Computed values

Intact adsorbed AlCl3 on clean Si0.5Ge0.5(100)-p(2×2) with buckled dimers (coverage 0.82 per nm²) was studied in r2SCAN on r2SCAN+rVV10 geometries (remark: one random arrangement of the alloy), where its adsorption-induced vacuum level shift ΔE_vac (relative to the surface without adsorbate) equals 0.54 eV.
Within DFT (PBEsol), perovskite BaZrO3 with 1 La for Ba and 1 Na for Ba in 8 formula units (lowest arrangement found, stress-free, space group P-4m2) (remark: not checked against measurements) is found to have an ω_min of the optical phonons at Γ (40-atom cell, nonanalytic term excluded) of 49 cm⁻¹ and a maximum optical phonon frequency at Γ (40-atom cell, LO–TO splitting neglected) of 782 cm⁻¹.
Within PBEsol on r2SCAN geometries, Co on Ti's site at the top of the slip by 1/3[-12-10] on (10-10) in hexagonal titanium (Ti) (space group P63/mmc, no. 194) (remark: not checked against measurements; a lower structure may be missing; this method finds another magnetic state) is found to have a segregation energy at the site closest to the fault plane (negative = bound) of -0.091 eV and a minimum segregation energy among sites near the fault, negative if attractive of -0.566 eV.
A surface Hf atom (bonded to 5 O, and to O of the adsorbate; 2.9 Å below the adsorbate-free surface's top heavy atom) beside intact adsorbed Ti(OMe)4 on amorphous HfO2 with 6.7 OH groups/nm² (coverage 0.84 per nm²) was studied in HSE06 ΔSCF on r2SCAN+rVV10 geometries (remark: its lab check passed, but had no case like this; one small patch, and a learned potential made the glass; a bond of the surface opens; less sure for a transition metal in a compound), where its Hf 4f7/2 relative binding energy (substrate line set to zero) equals 0.34 eV.
Within rev-vdW-DF2, an ordered monolayer of the sulfonic acid C12H26O3S (R-SO3H → RSO3* + H*, R = dodecyl, H* on a surface anion) on bare SnO2(110) in the rutile structure (remark: not checked against measurements; sensitive to the slab's thickness; a small difference, which magnifies errors; at one density or more, not every molecule is bonded to the surface) is found to have a ΔE per added molecule (3.11 → 4.66 molecules/nm², ΔE < 0 favorable) of -1.9 eV.
Silicon-site rhodium (RhSi) in 4H-silicon carbide (space group P63mc, no. 186) (4H polytype, charge 0, spin 1/2, on the hexagonal site of Si, about Cs symmetry) was studied in r2SCAN on HSE06 geometries, where its net unpaired spin on all carbon atoms combined equals 0.44 electrons, its net unpaired spin on all rhodium atoms combined equals 0.40 electrons and its net unpaired spin on all silicon atoms combined equals 0.16 electrons.
The vacancy-zinc pair (VO–ZnAl) in α-alumina (in its lowest form at each charge) was studied in hybrid DFT (HSE06) (remark: not checked against measurements), where its lowest principal value of the force dipole tensor at defect charge q = +1, Fermi level at the top of the valence band (positive when it dilates the crystal) equals 3.8 eV, its intermediate principal component of the defect elastic dipole in charge state +1, Fermi energy at the valence-band maximum, positive for a defect that expands the host equals 9.5 eV and its maximum eigenvalue of the elastic dipole tensor Pij for q = +1 and EF = E_VBM (positive = expansive) equals 14.5 eV.
Within HSE06 on r2SCAN geometries, an O atom (bonded to 2 Ga and 1 Zn; 3.16 Å from the defect) at an O vacancy holding two H (charge +2; as one H on metal and a hydroxyl; the missing O was bonded to 2 Ga and 2 Zn; nearest metals Ga at 1.9 Å, Zn at 1.9 Å, Ga at 2.4 Å, Zn at 2.5 Å and Zn at 3.3 Å) in amorphous Ga-Zn oxide (Ga:Zn = 2:1) (remark: such values missed their lab check; a learned potential made the glass) is found to have a ¹⁷O C_Q of 5.29 MHz.